First-principles data

Calculations on an O atom (neighbours In at 2.16 Å (which has 6 O), In at 2.19 Å (6 O), In at 2.20 Å (6 O), In at 2.39 Å (5 O)) in a-InZnO (In:Zn = 2:1) (pristine, quenched model 5, 1 eV broadening, energies calibrated against the measured ZnO peak) with r²SCAN with a full core hole (remark: not checked against measurements; a learned potential made the glass) yield an absolute height of the 1st of 3 peaks in the oxygen K-edge absorption spectrum of 0.87 Mb, a σ_abs at O K-edge peak 2 of 3 of 0.81 Mb and a σ_peak (O K-edge XAS, peak 3 of 3) of 0.51 Mb.
With r²SCAN with half a core hole, we obtain for an O atom (neighbours Ga at 1.86 Å (which has 5 O), Ga at 1.86 Å (3 O); 3.15 Å from the defect) at an O vacancy (charge 0; the missing O was bonded to 3 Ga; nearest metals Ga at 1.5 Å, Ga at 1.7 Å, Ga at 2.5 Å, Ga at 3.3 Å and Ga at 3.5 Å) in amorphous In-Ga-Zn oxide (In:Ga:Zn = 1:4:1) (1 eV broadening, energy scale calibrated to ZnO's measured peak) (remark: not checked against measurements; a learned potential made the glass) an absolute height of the 1st of 4 peaks in the oxygen K-edge absorption spectrum of 1.21 Mb, a σ_abs at O K-edge peak 2 of 4 of 0.98 Mb, a σ_peak (O K-edge XAS, peak 3 of 4) of 0.53 Mb and an O K-edge XAS intensity at the top of peak 4 of 4 (as a cross section) of 0.48 Mb.
Calculations on an O atom (neighbours Ga at 1.87 Å (which has 4 O), Ga at 1.94 Å (5 O), Ga at 1.96 Å (5 O)) in amorphous In-Ga oxide (In:Ga = 1:5) (defect-free, quenched sample 7, 1 eV broadening, energy scale calibrated to ZnO's measured peak) with LAK with a full core hole on r²SCAN geometries (remark: not checked against measurements; a learned potential made the glass) yield an absolute height of the 1st of 3 peaks in the oxygen K-edge absorption spectrum of 1.12 Mb, a σ_abs at O K-edge peak 2 of 3 of 0.67 Mb and a σ_peak (O K-edge XAS, peak 3 of 3) of 0.46 Mb.
With r²SCAN with a full core hole, we obtain for an O atom (of a hydroxyl; neighbours In at 2.06 Å (which has 5 O), In at 2.10 Å (6 O); H at 0.988 Å; 0.99 Å from the defect) at interstitial H (charge +1; as a hydroxyl; nearest metals In at 2.6 Å, In at 2.6 Å, Ga at 2.8 Å, Zn at 3.1 Å and In at 3.1 Å) in amorphous InGaZnO4 of low density (5.53 g/cm³) (1 eV broadening, energy scale calibrated to ZnO's measured peak) (remark: not checked against measurements; a learned potential made the glass; includes a lasting rearrangement of the glass) an absolute height of the 1st of 4 peaks in the oxygen K-edge absorption spectrum of 1.10 Mb, a σ_abs at O K-edge peak 2 of 4 of 1.13 Mb, a σ_peak (O K-edge XAS, peak 3 of 4) of 0.45 Mb and an O K-edge XAS intensity at the top of peak 4 of 4 (as a cross section) of 0.40 Mb.
With LAK with a full core hole on r²SCAN geometries, we obtain for an O atom (neighbours Ga at 1.84 Å (which has 5 O), Ga at 1.84 Å (4 O)) in amorphous In-Ga-Zn oxide (In:Ga:Zn = 2:3:1) (defect-free, quenched sample 7, 1 eV broadening, energy scale calibrated to ZnO's measured peak) (remark: not checked against measurements; a learned potential made the glass) an absolute height of the 1st of 4 peaks in the oxygen K-edge absorption spectrum of 1.18 Mb, a σ_abs at O K-edge peak 2 of 4 of 0.81 Mb, a σ_peak (O K-edge XAS, peak 3 of 4) of 0.52 Mb and an O K-edge XAS intensity at the top of peak 4 of 4 (as a cross section) of 0.45 Mb.
With LAK with a full core hole on r²SCAN geometries, we obtain for an O atom (neighbours Ga at 1.85 Å (which has 4 O), In at 2.14 Å (5 O), In at 2.32 Å (6 O), In at 2.33 Å (6 O)) in amorphous In-Ga oxide (In:Ga = 2:1) (defect-free, quenched sample 6, 1 eV broadening, energy scale calibrated to ZnO's measured peak) (remark: not checked against measurements; a learned potential made the glass) an absolute height of the 1st of 2 peaks in the oxygen K-edge absorption spectrum of 1.05 Mb and a σ_abs at O K-edge peak 2 of 2 of 0.77 Mb.
With r²SCAN with half a core hole, we obtain for an O atom (neighbours Zn at 1.86 Å (which has 3 O), Ga at 1.87 Å (4 O), Ga at 1.89 Å (4 O); 3.33 Å from the defect) at an O vacancy (charge +2; the missing O was bonded to 2 In and 1 Ga; nearest metals In at 2.3 Å, In at 2.3 Å, Ga at 3.2 Å, Ga at 3.3 Å and Ga at 3.3 Å) in a-InGaZnO (In:Ga:Zn = 1:1:2) (1 eV smearing, energy calibration from the experimental ZnO peak position) (remark: not checked against measurements; a learned potential made the glass; includes a lasting rearrangement of the glass) an absolute height of the 1st of 3 peaks in the oxygen K-edge absorption spectrum of 1.02 Mb, a σ_abs at O K-edge peak 2 of 3 of 1.00 Mb and a σ_peak (O K-edge XAS, peak 3 of 3) of 0.59 Mb.
Calculations on an O atom (neighbours Zn at 1.92 Å (which has 4 O), Zn at 1.95 Å (4 O), Zn at 1.96 Å (4 O), Zn at 2.01 Å (4 O)) in amorphous In-Zn oxide (In:Zn = 1:2) (defect-free, quenched sample 2, 1 eV broadening, energy scale calibrated to ZnO's measured peak) with r²SCAN with half a core hole (remark: not checked against measurements; a learned potential made the glass) yield an absolute height of the 1st of 4 peaks in the oxygen K-edge absorption spectrum of 1.19 Mb, a σ_abs at O K-edge peak 2 of 4 of 0.99 Mb, a σ_peak (O K-edge XAS, peak 3 of 4) of 0.63 Mb and an O K-edge XAS intensity at the top of peak 4 of 4 (as a cross section) of 0.48 Mb.
Calculations on an O atom (neighbours Zn at 2.04 Å (which has 4 O), In at 2.07 Å (5 O), In at 2.16 Å (6 O), In at 2.52 Å (6 O); 2.38 Å from the defect) at an O vacancy (charge +2; the missing O was bonded to 4 In; nearest metals In at 2.4 Å, In at 2.4 Å, In at 2.5 Å, In at 2.6 Å and Zn at 3.7 Å) in a-InZnO (In:Zn = 5:1) (1 eV smearing, energy calibration from the experimental ZnO peak position) with r²SCAN with a full core hole (remark: not checked against measurements; a learned potential made the glass) yield an absolute height of the 1st of 4 peaks in the oxygen K-edge absorption spectrum of 0.95 Mb, a σ_abs at O K-edge peak 2 of 4 of 0.75 Mb, a σ_peak (O K-edge XAS, peak 3 of 4) of 0.58 Mb and an O K-edge XAS intensity at the top of peak 4 of 4 (as a cross section) of 0.41 Mb.
Calculations on an O atom (of a hydroxyl; neighbours In at 2.24 Å (which has 6 O), In at 2.28 Å (6 O), In at 2.34 Å (6 O); H at 0.996 Å; 1.0 Å from the defect) at interstitial H (charge +1; as a hydroxyl; nearest metals Zn at 2.4 Å, In at 2.5 Å, In at 2.6 Å, In at 2.7 Å and In at 3.0 Å) in a-InGaZnO (In:Ga:Zn = 5:1:6) (1 eV smearing, energy calibration from the experimental ZnO peak position) with r²SCAN with half a core hole (remark: not checked against measurements; a learned potential made the glass; the structure isn't a minimum in HSE06) yield an absolute height of the 1st of 2 peaks in the oxygen K-edge absorption spectrum of 0.87 Mb and a σ_abs at O K-edge peak 2 of 2 of 1.38 Mb.
Calculations on an O atom (neighbours Zn at 1.81 Å (which has 4 O), Zn at 1.84 Å (4 O), Zn at 1.91 Å (5 O)) in a-GaZnO (Ga:Zn = 2:1) (pristine, quenched model 2, 1 eV broadening, energies calibrated against the measured ZnO peak) with r²SCAN with half a core hole (remark: not checked against measurements; a learned potential made the glass) yield an absolute height of the 1st of 4 peaks in the oxygen K-edge absorption spectrum of 0.83 Mb, a σ_abs at O K-edge peak 2 of 4 of 0.82 Mb, a σ_peak (O K-edge XAS, peak 3 of 4) of 0.77 Mb and an O K-edge XAS intensity at the top of peak 4 of 4 (as a cross section) of 0.69 Mb.
Calculations on an O atom (neighbours In at 2.04 Å (which has 4 O), In at 2.16 Å (5 O), In at 2.17 Å (6 O)) in amorphous In-Ga-Zn oxide (In:Ga:Zn = 2:1:1) (defect-free, quenched sample 7, 1 eV broadening, energy scale calibrated to ZnO's measured peak) with LAK with a full core hole on r²SCAN geometries (remark: not checked against measurements; a learned potential made the glass) yield an absolute height of the 1st of 4 peaks in the oxygen K-edge absorption spectrum of 0.84 Mb, a σ_abs at O K-edge peak 2 of 4 of 0.73 Mb, a σ_peak (O K-edge XAS, peak 3 of 4) of 0.50 Mb and an O K-edge XAS intensity at the top of peak 4 of 4 (as a cross section) of 0.44 Mb.
Calculations on an O atom (neighbours In at 2.07 Å (which has 4 O), In at 2.14 Å (5 O), In at 2.17 Å (5 O); 2.42 Å from the defect) at an O vacancy (charge 0; the missing O was bonded to 4 In; nearest metals In at 1.8 Å, In at 2.0 Å, In at 2.4 Å, In at 2.7 Å and In at 3.9 Å) in a-InGaZnO (In:Ga:Zn = 10:1:1) (1 eV smearing, energy calibration from the experimental ZnO peak position) with r²SCAN with half a core hole (remark: not checked against measurements; a learned potential made the glass) yield an absolute height of the 1st of 3 peaks in the oxygen K-edge absorption spectrum of 0.98 Mb, a σ_abs at O K-edge peak 2 of 3 of 0.70 Mb and a σ_peak (O K-edge XAS, peak 3 of 3) of 0.80 Mb.
With r²SCAN with half a core hole, we obtain for an O atom (neighbours Ga at 1.85 Å (which has 4 O), In at 2.21 Å (6 O), In at 2.21 Å (6 O), Ga at 2.22 Å (5 O)) in a-InGaZnO (In:Ga:Zn = 3:2:1) (pristine, quenched model 4, 1 eV broadening, energies calibrated against the measured ZnO peak) (remark: not checked against measurements; a learned potential made the glass) an absolute height of the 1st of 3 peaks in the oxygen K-edge absorption spectrum of 0.88 Mb, a σ_abs at O K-edge peak 2 of 3 of 1.12 Mb and a σ_peak (O K-edge XAS, peak 3 of 3) of 0.63 Mb.
With LAK with a full core hole on r²SCAN geometries, we obtain for an O atom (neighbours Ga at 1.85 Å (which has 4 O), In at 2.16 Å (5 O), In at 2.24 Å (3 O); 3.08 Å from the defect) at an O vacancy (charge 0; the missing O was bonded to 3 In; nearest metals In at 1.6 Å, In at 2.2 Å, In at 2.6 Å, In at 2.8 Å and Ga at 3.0 Å) in a-InGaO (In:Ga = 3:1) (1 eV smearing, energy calibration from the experimental ZnO peak position) (remark: not checked against measurements; a learned potential made the glass) an absolute height of the 1st of 4 peaks in the oxygen K-edge absorption spectrum of 0.98 Mb, a σ_abs at O K-edge peak 2 of 4 of 0.78 Mb, a σ_peak (O K-edge XAS, peak 3 of 4) of 0.83 Mb and an O K-edge XAS intensity at the top of peak 4 of 4 (as a cross section) of 0.36 Mb.
Calculations on an O atom (neighbours Ga at 1.80 Å (which has 4 O), Ga at 1.87 Å (4 O), Ga at 2.13 Å (6 O)) in Ga2O3 in the amorphous phase (pristine, quenched model 8, 1 eV broadening, energies calibrated against the measured ZnO peak) with LAK with a full core hole on r²SCAN geometries (remark: not checked against measurements; a learned potential made the glass) yield an absolute height of the 1st of 2 peaks in the oxygen K-edge absorption spectrum of 0.83 Mb and a σ_abs at O K-edge peak 2 of 2 of 0.97 Mb.
With r²SCAN with a full core hole, we obtain for an O atom (neighbours Ga at 1.82 Å (which has 4 O), Ga at 1.94 Å (5 O), In at 2.05 Å (5 O)) in amorphous In-Ga-Zn oxide (In:Ga:Zn = 1:2:1) (defect-free, quenched sample 7, 1 eV broadening, energy scale calibrated to ZnO's measured peak) (remark: not checked against measurements; a learned potential made the glass) an absolute height of the 1st of 3 peaks in the oxygen K-edge absorption spectrum of 0.96 Mb, a σ_abs at O K-edge peak 2 of 3 of 0.88 Mb and a σ_peak (O K-edge XAS, peak 3 of 3) of 0.56 Mb.
With LAK with a full core hole on r²SCAN geometries, we obtain for an O atom (of a hydroxyl; neighbours Zn at 1.99 Å (which has 4 O), Zn at 2.04 Å (4 O), Zn at 2.07 Å (5 O); H at 0.999 Å; 1.0 Å from the defect) at interstitial H (charge +1; as a hydroxyl; nearest metals Zn at 2.3 Å, Zn at 2.4 Å, Zn at 2.6 Å, Zn at 2.7 Å and Zn at 2.8 Å) in amorphous In-Zn oxide (In:Zn = 1:5) (1 eV broadening, energy scale calibrated to ZnO's measured peak) (remark: not checked against measurements; a learned potential made the glass; includes a lasting rearrangement of the glass) an absolute height of the 1st of 4 peaks in the oxygen K-edge absorption spectrum of 0.87 Mb, a σ_abs at O K-edge peak 2 of 4 of 1.32 Mb, a σ_peak (O K-edge XAS, peak 3 of 4) of 0.68 Mb and an O K-edge XAS intensity at the top of peak 4 of 4 (as a cross section) of 0.46 Mb.
With r²SCAN with a full core hole, we obtain for an O atom (neighbours Ga at 1.83 Å (which has 4 O), Zn at 2.04 Å (4 O), Zn at 2.08 Å (4 O), Zn at 2.23 Å (5 O); 3.88 Å from the defect) at an O vacancy (charge +2; the missing O was bonded to 4 Zn; nearest metals Zn at 1.6 Å, Zn at 1.9 Å, Zn at 2.2 Å, Zn at 2.5 Å and Zn at 3.1 Å) in a-GaZnO (Ga:Zn = 1:5) (1 eV smearing, energy calibration from the experimental ZnO peak position) (remark: not checked against measurements; a learned potential made the glass; includes a lasting rearrangement of the glass) an absolute height of the 1st of 2 peaks in the oxygen K-edge absorption spectrum of 1.19 Mb and a σ_abs at O K-edge peak 2 of 2 of 0.55 Mb.
With LAK with a full core hole on r²SCAN geometries, we obtain for an O atom (neighbours Ga at 1.82 Å (which has 4 O), In at 2.06 Å (5 O), Zn at 2.11 Å (5 O)) in a-InGaZnO (In:Ga:Zn = 4:2:3) (pristine, quenched model 6, 1 eV broadening, energies calibrated against the measured ZnO peak) (remark: not checked against measurements; a learned potential made the glass) an absolute height of the 1st of 4 peaks in the oxygen K-edge absorption spectrum of 0.82 Mb, a σ_abs at O K-edge peak 2 of 4 of 0.78 Mb, a σ_peak (O K-edge XAS, peak 3 of 4) of 0.75 Mb and an O K-edge XAS intensity at the top of peak 4 of 4 (as a cross section) of 0.45 Mb.
Calculations on an O atom (neighbours In at 2.09 Å (which has 5 O), In at 2.15 Å (7 O), Zn at 2.17 Å (5 O), In at 2.18 Å (5 O)) in a-InGaZnO (In:Ga:Zn = 3:1:2) (pristine, quenched model 7, 1 eV broadening, energies calibrated against the measured ZnO peak) with r²SCAN with half a core hole (remark: not checked against measurements; a learned potential made the glass) yield an absolute height of the 1st of 2 peaks in the oxygen K-edge absorption spectrum of 1.36 Mb and a σ_abs at O K-edge peak 2 of 2 of 1.01 Mb.
With LAK with a full core hole on r²SCAN geometries, we obtain for an O atom (of a hydroxyl; neighbours Ga at 1.87 Å (which has 5 O), Zn at 2.05 Å (4 O); H at 1.022 Å; 1.02 Å from the defect) at interstitial H (charge +1; as a hydroxyl; nearest metals Ga at 2.4 Å, Ga at 2.5 Å, Zn at 2.6 Å, Zn at 2.7 Å and Ga at 2.9 Å) in a-InGaZnO (In:Ga:Zn = 1:3:6) (1 eV smearing, energy calibration from the experimental ZnO peak position) (remark: not checked against measurements; a learned potential made the glass) an absolute height of the 1st of 3 peaks in the oxygen K-edge absorption spectrum of 0.69 Mb, a σ_abs at O K-edge peak 2 of 3 of 0.71 Mb and a σ_peak (O K-edge XAS, peak 3 of 3) of 1.47 Mb.
With r²SCAN with a full core hole, we obtain for an O atom (neighbours Ga at 1.88 Å (which has 4 O), Zn at 1.94 Å (4 O), Zn at 1.95 Å (4 O), Ga at 2.32 Å (5 O)) in a-GaZnO (Ga:Zn = 1:1) (pristine, quenched model 5, 1 eV broadening, energies calibrated against the measured ZnO peak) (remark: not checked against measurements; a learned potential made the glass) an absolute height of the 1st of 3 peaks in the oxygen K-edge absorption spectrum of 1.40 Mb, a σ_abs at O K-edge peak 2 of 3 of 0.56 Mb and a σ_peak (O K-edge XAS, peak 3 of 3) of 0.65 Mb.
With r²SCAN with half a core hole, we obtain for an O atom (neighbours Ga at 2.04 Å (which has 5 O), In at 2.21 Å (6 O), In at 2.27 Å (6 O), In at 2.29 Å (6 O)) in a-InGaZnO (In:Ga:Zn = 2:1:2) (pristine, quenched model 7, 1 eV broadening, energies calibrated against the measured ZnO peak) (remark: not checked against measurements; a learned potential made the glass) an absolute height of the 1st of 2 peaks in the oxygen K-edge absorption spectrum of 1.01 Mb and a σ_abs at O K-edge peak 2 of 2 of 0.97 Mb.